Computed values

* Ir2 S3 Si1 (Pc): r²SCAN+rVV10 magnetic moment 0.00 μB/atom
* B2 Ge1 Os4 Re1 Ta2 (P4/mbm): r2SCAN meta-GGA magnetic moment 0.00 μB/atom
* NaNdSe2 (R-3m): r²SCAN+rVV10 (remark: 4f moments left out) magnetic moment 0.00 μB/atom
* Sr2CdTeO6 (P21/c): r2SCAN meta-GGA magnetic moment 0.00 μB/atom
* Bi2Mg10Te7 (Imm2): r²SCAN+rVV10 magnetic moment 0.00 μB/atom
* Cu1 Mg2 Zn3 (P6$_{3}$/mmc): r2SCAN meta-GGA magnetic moment 0.00 μB/atom
* B4 Hf3 N1 (P6$_{3}$/mmc): r2SCAN meta-GGA magnetic moment 0.00 μB/atom
* O8 P2 Rb2 V1 (P$\bar{1}$): r²SCAN+U (remark: the magnetic order is undecided) magnetic moment 0.08 μB/atom
* ordered Hf$_{0.125}$Ti$_{0.875}$O$_{2}$ (P$\bar{4}$2m): r2SCAN meta-GGA magnetic moment 0.00 μB/atom
* CsK3LaBi3S8 (R-3m): r2SCAN meta-GGA magnetic moment 0.00 μB/atom
* Ba6 Hf1 Mn1 Mo2 O18 Zn2 (Immm): r²SCAN+U magnetic moment 0.00 μB/atom
* Te8 Tm5 (R$\bar{3}$m): r²SCAN+rVV10 (remark: 4f moments left out) magnetic moment 0.00 μB/atom
* Ca6Ni16Si7 (Fm-3m): r2SCAN meta-GGA magnetic moment 0.10 μB/atom
* Li6 Mg1 O4 (Cmcm): r2SCAN meta-GGA magnetic moment 0.00 μB/atom
* O3 W1 (I$\bar{4}$2d): HSEsol magnetic moment 0.00 μB/atom
* Si2Se3S (I212121): r²SCAN+rVV10 magnetic moment 0.00 μB/atom